At the r²SCAN level, TiVFeCo in F-43m ((001) in-plane biaxial strain of +0.8%) (remark: doubtful) shows an average volume per atom of 13 A^3/atom.
At the r²SCAN level, Ba3ScBi2O9 in P-3m1 shows an average volume per atom of 15 A^3/atom.
According to r²SCAN, Sc2Cd in I4/mmm has an average volume per atom of 23 A^3/atom.
At the PBEsol level, Zr5NbSi4 in P4/m shows an average volume per atom of 18 A^3/atom.
At the SevenNet-l3i5+D3(BJ) (machine-learned potential) level, K3TeO3F3 in R3 shows an average volume per atom of 17 A^3/atom.
According to r2SCAN+rVV10, Au7Pb in Fm-3m has an average volume per atom of 18 A^3/atom.
According to HSE06, RuCo2CuNiAl5 in Amm2 has an average volume per atom of 12 A^3/atom.
At the r²SCAN level, Mg4PtPdGe2 in P-6m2 shows an average volume per atom of 18 A^3/atom.
According to r²SCAN, PuB12 in Fm-3m has an average volume per atom of 8 A^3/atom.
At the r²SCAN level, BeSiAs2 in Amm2 shows an average volume per atom of 19 A^3/atom.
According to BEEF-vdW, TaCuTe5 in Cmcm has an average volume per atom of 29 A^3/atom.
According to PET-MAD-S 1.6 (machine-learned potential), AuGe4 in Ccce ((010) in-plane biaxial strain of +2.4%) has an average volume per atom of 19 A^3/atom.